Fe3Co(010) slab (Immm, No. 71), film thickness 4.0 Å
functional: DFT (r2SCAN)
computed band gap: 0.0 eV

Li2KAgF4 (I-4, No. 82)
functional: DFT (LDA)
remark: doubtful: it relaxed to a cell whose proportions differ from the given one's by over 8%
volume: 12 Å³/atom

Ir2NiSi6 (C2/m, No. 12), neutral nickel-on-silicon antisite (next to 2 Ir, 2 Ni and 6 Si), 36-atom supercell, referenced to the pure elements
functional: revPBE
remark: doubtful: it includes the strain energy of another functional's geometry
formation energy: 0.8 eV

zinc blende SiC(110) slab, H-terminated 7.7 Å slab
functional: PBE+D3(BJ)
computed band gap: 2.1 eV
experiment: bulk SiC (β, sphalerite, F-43m): band gap 2.3 eV (298 K)